Computed values

We ran rev-vdW-DF2 on the reaction Rh(acac)(cod)* → Rh(cod)* + acac* on Rh(100) (acac: acetylacetonate, cod: 1,5-cyclooctadiene) and found that its d(Rh–O) at the transition state for the bond being cleaved is 3.32 Å, its magnitude of the TS imaginary frequency with the slab atoms held fixed is 41 1/cm, its net Bader charge of the adsorbate at the transition state is -0.41 e and its ZPVE correction to the forward barrier height is 0.01 eV.
When a substitutional Cd impurity at the In site in bixbyite In₂O₃ (charge 0, spin 1/2, on the In site with 6 O at a mean 2.19 Å, about C2 symmetry, nucleus: In with 6 O at 2.13 to 2.23 Å, 2.22 Å from the atom with the most spin, mean of 2 alike) is calculated with HSE (remark: the isotropic part lacks core polarization), the Fermi contact hyperfine parameter a of ¹¹⁵In is -64.6 MHz and the anisotropic ¹¹⁵In hyperfine interaction constant b (A∥ = a + 2b) is 0.61 MHz.